Calculated properties

[rev-vdW-DF2] CH3C(CH2)OH adsorbed on Pt(111): d_min(C–Pt), adsorbate C to surface Pt = 2.09 angstrom, C–C bond length in the adsorbate = 1.51 angstrom, carbon–oxygen bond length in the adsorbate = 1.38 angstrom